Task: estimate the DFT (PBEsol) result for a V_Mo^{×} center in MoRu2Si (P4/mmm) (32-atom cell, from the pure elements).
Answer: defect formation energy 3.11 eV